First-principles data

r2SCAN gives NbS2 (niobium(IV) sulfide) (R-3m) (remark: doubtful: it includes the strain energy of another functional's geometry) a ΔH_f of -1.1 eV/atom. Experimentally, NbS2 (phase not stated) has a formation enthalpy of -356 kJ/mol (298.15 K). PBEsol gives Ba2GaNbO6 (Fm-3m) a ΔH_f of -2.8 eV/atom. optB86b-vdW predicts that AgCuIn2 (P-6m2) (remark: doubtful: it includes the strain energy of another functional's geometry) has a ΔH_f of 0.1 eV/atom. SevenNet-0+D3(BJ) (machine-learned potential) predicts that WMoAs2Br2 (P3m1) (remark: doubtful: it relaxed to a cell whose proportions differ from the given one's by over 8%) has a ΔH_f of -0.3 eV/atom. MACE-MPA-0 (machine-learned potential) gives MnFe (Cmcm) a ΔH_f of 0.0 eV/atom. PET-OMAD-S (machine-learned potential) gives Ba3STe2 (P-3m1) a ΔH_f of -1.9 eV/atom. PET-MAD-S 1.6 (machine-learned potential) predicts that Sr3MgSe2S2 (P4mm) (2 + 2 superlattice) has a ΔH_f of -2.1 eV/atom. r2SCAN gives Ti2Ge (I4/mcm) a ΔH_f of -0.6 eV/atom. r2SCAN gives Ir2SnGe (Pbcm) (2 + 2 superlattice) a ΔH_f of -0.3 eV/atom. PET-OMAD-S (machine-learned potential) predicts that ordered Al0.5In0.5B2 (Pmmm) (1 + 1 superlattice) has a ΔH_f of 0.4 eV/atom. PBEsol gives Ba2CPNIBr (Pm) (2 + 2 superlattice) a ΔH_f of -1.2 eV/atom. PBEsol predicts that PdNiIn2Bi (P3m1) has a ΔH_f of -0.2 eV/atom. PBEsol gives MoWIr2Co4 (Amm2) (1 + 1 superlattice) a ΔH_f of -0.2 eV/atom. r2SCAN gives Hf2Sc2IrNi2Zn (R3m) (4 + 4 superlattice) a ΔH_f of -0.6 eV/atom. r2SCAN predicts that SnPbMg2Se2Te2 (P3m1) (1 + 1 superlattice) has a ΔH_f of -0.8 eV/atom. LDA gives Ta3Fe2 (I4/mmm) (remark: doubtful: it includes the strain energy of another functional's geometry) a ΔH_f of 0.0 eV/atom.